Computed values

optB88-vdW//rev-vdW-DF2 gives the reaction CH3CN* + O* → CH2CN* + OH* on the Mo(110) surface (remark: not checked against measurements) a surface reaction energy ΔE, each adsorbate in its own cell of 1.38 eV.
r²SCAN+rVV10 predicts that the reaction RuO4 → RuO3* + O* at a full inhibitor layer of butyl(dimethylamino)dimethylsilane (bound by SiMe2(nBu)(NMe2) → SiC8H20N* + ½ H2; 1.9 per nm²) on bare Ru(0001) (1.57 nm² cell) (remark: not checked against measurements; the inhibitors move aside, over an unknown barrier) has a reaction energy from the separated reactants to the adsorbed products of -4.97 eV.
HSE06-D3(BJ)//r²SCAN+rVV10 gives the reaction [C5H7O2]* + MoO2Cl2 → Cl* + [C5H7O2]MoO2Cl at a full inhibitor layer of acetylacetone (enol) (bound by Hacac + NH2* → C5H7O2* + NH3; 3.4 per nm²) on amorphous Si3N4 with 4.3×10¹⁴ cm⁻² NH2 and 4.3×10¹⁴ cm⁻² NH (simulation cell cross-section 1.16 nm²) (remark: not checked against measurements; its edge-sharing tetrahedra may be unusually reactive; one patch of a glass that a learned potential made; the slab has a lower form) a reaction energy from the separated reactants to the adsorbed products of 0.00 eV and an overall energy change of reaction from isolated reactants to isolated products of 0.02 eV.
ωB97M-V//r²SCAN+rVV10 gives the reaction O-H* + MoCp2H2 → O-MoH(C5H5)2* + H2 (MoCp2H2 = bis(cyclopentadienyl)dihydridomolybdenum) at a full inhibitor layer of (dimethylamino)trimethylsilane (bound by SiMe3(NMe2) + H* → SiC3H9* + C2H7N; 2.8 per nm²) on amorphous SiO2 film surface with an areal OH density of 4.1/nm² (simulation cell cross-section 1.45 nm²) (remark: not checked against measurements; one patch of a glass that a learned potential made; the slab has a lower form) a reaction energy from the separated reactants to the adsorbed products of 1.46 eV and an overall energy change of reaction from isolated reactants to isolated products of 1.32 eV.
RPBE//rev-vdW-DF2 predicts that the reaction Ti(N(CH3)2)2CpN* → Ti(N(CH3)2)CpN* + N(CH3)2* on N/Ti-terminated TiN(100) (remark: this method puts whole depositions too far uphill) has a surface reaction energy ΔE, each adsorbate in its own cell of -1.00 eV.
RPBE//rev-vdW-DF2 gives the reaction cyclo[C(CH2CH3)(SiH)CHCHCHCH]* → cyclo[C(CH2CH3)(Si)CHCHCHCH]* + H* on Ni/Si-terminated NiSi(010) (axes b < a < c) (remark: not checked against measurements) a surface reaction energy ΔE, each adsorbate in its own cell of 0.02 eV.
rev-vdW-DF2//r²SCAN+rVV10 gives the reaction SnH3* + H* → SnH2* + H2(g) (elimination from an adsorbed fragment; the group's H leaves with the other site's H) at neighbouring atoms of two dimers in one row (Ge-SnH3 and Ge-H) on otherwise H-passivated Si(001)-2×1 surface (periodic surface cell, 2.36 nm²) (remark: not checked against measurements) an energy change of reaction to the separated products at the most favorable site identified of 0.32 eV.
optB88-vdW//rev-vdW-DF2 predicts that CNH(a) → CN(a) + H(a) on the Rh(111) facet (remark: not checked against measurements) has a surface reaction energy ΔE, each adsorbate in its own cell of 0.24 eV.
rev-vdW-DF2 predicts that the elementary step CH3OH* + * → CH3* + OH* on Ir(111) (remark: not checked against measurements) has a surface reaction energy ΔE, each adsorbate in its own cell of -0.03 eV.
RPBE//rev-vdW-DF2 gives the reaction CH3C(CH)N* → CH3CN* + CH* on W(110) (remark: not checked against measurements) a surface reaction energy ΔE, each adsorbate in its own cell of -0.96 eV.